Crystal	Theory	Remark	Log10 of the desorption rate constant in s⁻¹ (200 °C)	Log10 of the desorption rate constant in s⁻¹ (300 °C)	Log10 of the desorption rate constant in s⁻¹ (400 °C)
adsorbed CH3NC(CH3)NCH2 on Ru(0001)	detailed balance with unit sticking on rev-vdW-DF2	this method missed its lab check on binding energies	-16.7	-10.5	-6.2
adsorbed HCHO on Mo(321)	detailed balance with unit sticking on RPBE//rev-vdW-DF2	the same calculation in rev-vdW-DF2 missed its lab check on binding energies	-1.0	2.2	4.3
Al[N(CH3)2]2F adsorbate on the Al-terminated Al3Ti(110) slab	detailed balance with unit sticking on rev-vdW-DF2	this method missed its lab check on binding energies	-9.6	-4.5	-0.9
MoOI3 adsorbed on the Si-terminated (10-11) surface of hexagonal MoSi2	detailed balance with unit sticking on r2SCAN+rVV10//rev-vdW-DF2	the same calculation in rev-vdW-DF2 missed its lab check on binding energies; the surface itself rearranges	-21.0	-14.0	-9.1
adsorbed SiHCl3 on Ir(111)	detailed balance with unit sticking on rev-vdW-DF2	this method missed its lab check on binding energies; some starts fell apart, so it may be short-lived	11.6	12.2	12.7
SiF3I on Si-terminated CoSi2(111)	detailed balance with unit sticking on r2SCAN+rVV10//rev-vdW-DF2	the same calculation in rev-vdW-DF2 missed its lab check on binding energies	13.0	13.4	13.7